DFT results

RS-DDH predicts that GeClBr (space group C2/m) (at 1 GPa) has a calculated band gap Eg of 3.7 eV. r²SCAN0+SOC predicts that Ba3BSbO3 (space group P63/mmc) (on the lattice of Sr3BSbO3) has a calculated band gap Eg of 2.8 eV. HSE12 gives Sn2CdS2Se (space group #156) a calculated band gap Eg of 0.8 eV. mBEEF predicts that Ba3SiSe5 (space group #140) has a calculated band gap Eg of 2.4 eV. As measured, Ba3SiSe5 (orthorhombic, Pnma) has a band gap of 2.58 eV. hybrid DFT (HSE06) gives CaLa2Mg (space group #99) a calculated band gap Eg of 0.0 eV. hybrid DFT (HSE06) gives PbGeSTe (space group #8) a calculated band gap Eg of 0.7 eV. hybrid DFT (HSE06) predicts that In3GaAlSb5 (space group Imm2) has a calculated band gap Eg of 0.6 eV. HISS gives Y2Ir2Ga (space group #71) a calculated band gap Eg of 0.0 eV.